Calculated properties

## wurtzite ZnS in P63mc
DFT (PBE) results
minimum optical phonon frequency ω<sub>min</sub> at the Γ point (imaginary modes negative): 67.00 cm^-1

## LaYbAl<sub>2</sub>O<sub>6</sub> in P-3m1
MACE-MPA-0 (machine-learned potential) results
minimum optical phonon frequency ω<sub>min</sub> at the Γ point (imaginary modes negative): 65.02 cm^-1

## Ba<sub>2</sub>AgSb in Fm-3m, (110) biaxial strain, ε<sub>∥</sub> = +1%, ε<sub>⊥</sub> = 0
PBE+D3(BJ) results
minimum optical phonon frequency ω<sub>min</sub> at the Γ point (imaginary modes negative): 57.33 cm^-1

## ordered Mg<sub>0.5</sub>Zn<sub>0.5</sub>Se in P6<sub>3</sub>mc
DFT (PBE) results
minimum optical phonon frequency ω<sub>min</sub> at the Γ point (imaginary modes negative): 32.20 cm^-1

## Sn3Si2 in R3m
DFT (PBEsol) results
minimum optical phonon frequency ω<sub>min</sub> at the Γ point (imaginary modes negative): 29.86 cm^-1

## TiSi (titanium monosilicide) in Cmmm
DFT (PBE) results
minimum optical phonon frequency ω<sub>min</sub> at the Γ point (imaginary modes negative): 127.1 cm^-1

## SnVSe4 in Pc
MACE-MPA-0 (machine-learned potential) results
minimum optical phonon frequency ω<sub>min</sub> at the Γ point (imaginary modes negative): 35.20 cm^-1

## MgYAuCd in F-43m
PET-OMat-S (machine-learned potential) results
minimum optical phonon frequency ω<sub>min</sub> at the Γ point (imaginary modes negative): 65.42 cm^-1

## 2H-tungsten(IV) selenide in P6<sub>3</sub>/mmc, (0001)-plane biaxial strain: -2.4%
PBE+D3(BJ) results
minimum optical phonon frequency ω<sub>min</sub> at the Γ point (imaginary modes negative): 27.69 cm^-1

## AlB2-type yttrium diboride, -1% strain applied along the [11-20] axis
DFT (PBEsol) results
minimum optical phonon frequency ω<sub>min</sub> at the Γ point (imaginary modes negative): 356.0 cm^-1

## SiO2 in P6222, +3% biaxial strain in the (10-10) plane, other dimensions held
MACE-MPA-0 (machine-learned potential) results
minimum optical phonon frequency ω<sub>min</sub> at the Γ point (imaginary modes negative): 98.87 cm^-1

## ordered Ge<sub>0.5</sub>Sn<sub>0.5</sub>O<sub>2</sub> in Cmmm
DFT (PBE) results
minimum optical phonon frequency ω<sub>min</sub> at the Γ point (imaginary modes negative): 120.0 cm^-1

## Ga<sub>3</sub>NAs<sub>2</sub> in I-4m2
DFT (PBEsol) results
minimum optical phonon frequency ω<sub>min</sub> at the Γ point (imaginary modes negative): 63.05 cm^-1

## Cs<sub>2</sub>LiGaH<sub>4</sub>F<sub>2</sub> in C2/m, +1% strain applied along the [001] axis
DFT (PBEsol) results
minimum optical phonon frequency ω<sub>min</sub> at the Γ point (imaginary modes negative): 48.88 cm^-1
average high-frequency dielectric constant: 3.188
static refractive index n(0) averaged over directions: 1.786

## Ba<sub>3</sub>ZrTi<sub>2</sub>S<sub>9</sub> in P4mm
SevenNet-l3i5 (machine-learned potential) results
minimum optical phonon frequency ω<sub>min</sub> at the Γ point (imaginary modes negative): -81.59 cm^-1

## PbSi<sub>3</sub>C<sub>2</sub>Ge<sub>2</sub> in P3m1
DFT (r2SCAN) results
minimum optical phonon frequency ω<sub>min</sub> at the Γ point (imaginary modes negative): 55.57 cm^-1

## Sc<sub>2</sub>ZnSn in P4/mmm, using the Sc<sub>2</sub>ZnPb cell parameters
DFT (PBEsol) results
minimum optical phonon frequency ω<sub>min</sub> at the Γ point (imaginary modes negative): 99.35 cm^-1

## Al<sub>2</sub>S<sub>3</sub> (aluminium sulphide) in R-3c
PET-OMat-S (machine-learned potential) results
minimum optical phonon frequency ω<sub>min</sub> at the Γ point (imaginary modes negative): 162.3 cm^-1

## Ge<sub>2</sub>Si in Imm2
GFN1-xTB (tight binding) results
minimum optical phonon frequency ω<sub>min</sub> at the Γ point (imaginary modes negative): 71.25 cm^-1

## WMoRu2Co4 in Amm2
PET-OMat-S (machine-learned potential) results
minimum optical phonon frequency ω<sub>min</sub> at the Γ point (imaginary modes negative): 112.1 cm^-1

## ZnSe in P63mc, on the lattice of ZnS
DFT (PBEsol) results
minimum optical phonon frequency ω<sub>min</sub> at the Γ point (imaginary modes negative): 21.73 cm^-1

## ordered InP<sub>0.5</sub>As<sub>0.25</sub>Sb<sub>0.25</sub> in P-4m2, (001)-plane biaxial strain: +0.75%
DFT (PBEsol) results
minimum optical phonon frequency ω<sub>min</sub> at the Γ point (imaginary modes negative): 37.12 cm^-1

## Mg<sub>3</sub>In<sub>2</sub>GeO<sub>8</sub> in Cm
SevenNet-0 (machine-learned potential) results
minimum optical phonon frequency ω<sub>min</sub> at the Γ point (imaginary modes negative): 86.19 cm^-1

## rutile tin(IV) oxide in P4<sub>2</sub>/mnm, (001)-plane biaxial strain: +1%
SevenNet-l3i5 (machine-learned potential) results
minimum optical phonon frequency ω<sub>min</sub> at the Γ point (imaginary modes negative): 120.4 cm^-1

## LiBGeO<sub>4</sub> in I-4, (001)-plane biaxial strain: +2.4%
SevenNet-0 (machine-learned potential) results
minimum optical phonon frequency ω<sub>min</sub> at the Γ point (imaginary modes negative): 215.6 cm^-1

## AgNbS<sub>3</sub> in R3c
DFT (PBEsol) results
minimum optical phonon frequency ω<sub>min</sub> at the Γ point (imaginary modes negative): 41.89 cm^-1

## ordered Ir<sub>3</sub>Li<sub>3</sub>ZnSn<sub>0.5</sub>Ge<sub>0.5</sub> in Fmm2
PET-OMat-S (machine-learned potential) results
minimum optical phonon frequency ω<sub>min</sub> at the Γ point (imaginary modes negative): 47.09 cm^-1

## LiIn in P4/mmm
revPBE results
minimum optical phonon frequency ω<sub>min</sub> at the Γ point (imaginary modes negative): 296.7 cm^-1

## ZnO (zinc monoxide) in F-43m, (111) biaxial strain, ε<sub>∥</sub> = -1.5%, ε<sub>⊥</sub> = 0
DFT (PBE) results
minimum optical phonon frequency ω<sub>min</sub> at the Γ point (imaginary modes negative): 381.9 cm^-1

## WGeSi in P4mm
MACE-MPA-0 (machine-learned potential) results
minimum optical phonon frequency ω<sub>min</sub> at the Γ point (imaginary modes negative): 69.50 cm^-1

## ordered W<sub>0.5</sub>Mo<sub>0.5</sub>SSe in P3m1, (0001)-plane biaxial strain: -2%
r2SCAN+rVV10 results
minimum optical phonon frequency ω<sub>min</sub> at the Γ point (imaginary modes negative): 16.46 cm^-1

## ordered Ga<sub>0.5</sub>Al<sub>0.5</sub>P in P-4m2
GFN1-xTB (tight binding) results
minimum optical phonon frequency ω<sub>min</sub> at the Γ point (imaginary modes negative): 105.9 cm^-1